Computed values

- cubic SrVO$_3$: GGA-PBE (remark: doubtful) magnetization M 0.07 μB/atom
- CdNi$_3$Sn$_4$O$_{12}$ (Im$\bar{3}$, no. 204): PBE+U magnetization M 0.30 μB/atom
- Ru$_3$HgC (Pm$\bar{3}$m, no. 221), uniaxial strain ∥ [110]: -3%, transverse dimensions constant: GGA-PBE (remark: doubtful) magnetization M 0.03 μB/atom
- MnSnBi (Fmmm, no. 69), -2.25% biaxial strain parallel to (010), zero out-of-plane strain: WC magnetization M 0.96 μB/atom
- CoCuAl2 (P4/mmm): GGA-PBEsol magnetization M 0.08 μB/atom
- CoCu$_2$Ni (Cm, no. 8), in the CoPt$_2$Ni lattice: LDA (VWN) magnetization M 0.55 μB/atom
- NiFe (P$\bar{6}$m2, no. 187): optB88-vdW magnetization M 1.55 μB/atom [experimental value: Fe0.5Ni0.5 (alloy, Fm-3m): saturation moment per atom = 1.56 μB (single crystal, 300 K, disordered, volume magnetization)]
- Nb$_2$FePt$_3$ (R$\bar{3}$m, no. 166), in the Hf$_2$FePt$_3$ lattice: GGA-PBEsol magnetization M 0.50 μB/atom
- La2LuFeO6 (P4/mmm), at 5 GPa: HSE magnetization M 0.30 μB/atom
- MnFeAl2Sn2 (P-4m2): LDA magnetization M 0.36 μB/atom
- ScCuCr$_2$S$_4$ (P4/mmm, no. 123): HSE magnetization M 0.00 μB/atom
- MnSe (P6$_3$/mmc, no. 194): PW91 magnetization M 0.00 μB/atom
- K$_2$NiVF$_8$ (P2/c, no. 13): r²SCAN magnetization M 0.25 μB/atom
- MnCdC$_2$O$_6$ (R$\bar{3}$, no. 148), in the MnFeC$_2$O$_6$ lattice: r²SCAN+rVV10 magnetization M 0.50 μB/atom
- MnFeCo3Ni3 (P4mm), on the lattice of MnFePd3Ni3: GGA-PBE magnetization M 1.67 μB/atom
- MnTe (P6$_3$/mmc, no. 194): GGA-PBEsol (remark: not the ground state) magnetization M 1.85 μB/atom
- ordered CoCuIn$_{0.5}$Ga$_{0.5}$ (P$\bar{6}$m2, no. 187): LDA magnetization M 0.30 μB/atom
- L12 Fe$_3$Ni: GGA-PBEsol magnetization M 1.51 μB/atom
- Gd$_3$WB$_7$ (Cmcm, no. 63): PBE+U magnetization M 0.00 μB/atom
- WVSSe$_3$ (P3m1, no. 156), in the WMoSSe$_3$ lattice: LDA magnetization M 0.10 μB/atom
- V$_2$CO (P4/mmm, no. 123): RPBE (remark: not the ground state; doubtful) magnetization M 0.21 μB/atom
- Y2MoN2O2 (P-6m2), at 2.5 GPa: PBE+U magnetization M 0.12 μB/atom
- RuFe2Ni (P4/mmm), +3% uniaxial strain along [001]: r²SCAN magnetization M 1.96 μB/atom
- CuCdCrF$_6$ (P$\bar{3}$1c, no. 163): PBE+U magnetization M 0.33 μB/atom
- Mn$_6$AgZnN$_2$ (P4/mmm, no. 123), +2% axial strain in the [110] direction: RPBE magnetization M 1.11 μB/atom
- Ba$_2$H$_6$CoO$_6$ (P2$_1$/c, no. 14), under biaxial strain of +2.4% in the (010) plane: r²SCAN magnetization M 0.20 μB/atom
- EuNi$_2$As$_2$ (I4/mmm, no. 139), under biaxial strain of +1.6% in the (001) plane: GGA-PBE magnetization M 1.36 μB/atom
- Mn$_2$Ag$_3$Ni$_3$ (P$\bar{4}$m2, no. 115): GGA-PBEsol magnetization M 1.17 μB/atom
- K$_2$Cr$_2$MnO$_7$ (P2$_1$, no. 4): r²SCAN magnetization M 0.00 μB/atom
- LaV$_2$PbO$_6$ (Cmmm, no. 65): r²SCAN magnetization M 0.00 μB/atom
- Co$_3$Ag$_3$Sn$_2$ (R3m, no. 160), ferromagnetic order: WC magnetization M 0.51 μB/atom
- InVCSn (P3m1, no. 156), at 0.5 gigapascals: GGA-PBE magnetization M 0.16 μB/atom